Simulation summary

orthorhombic HoIn₄Tl₂ in Cmmm
functional: DFT (r2SCAN)
energy of formation: -0.27 eV/atom

cubic copper(I) iodide (CuI) in Fm3̄m
functional: r²SCAN+rVV10
energy of formation: 0.03 eV/atom
observed: CuI (F-43m): formation enthalpy = -16 kcal/mol, or -0.347 eV/atom

Ge2SCl2 in Cmcm
functional: DFT (r2SCAN)
energy of formation: -0.64 eV/atom

tetragonal strontium peroxide (SrO₂) in I4/mmm
functional: DFT (r2SCAN)
energy of formation: -2.10 eV/atom
observed: formation enthalpy = -153.6 kcal/mol (298 K)